Computed values

1. Al4B2N2As3P in P1: HSE06 mixing energy relative to Al2BNP2 and Al2BNAs2 in the Cm structure -0.414 meV/atom
2. Al2BNAsP in Cm: PET-OMAD-S (machine-learned potential) mixing energy relative to Al2BNP2 and Al2BNAs2 in the Cm structure -6.582 meV/atom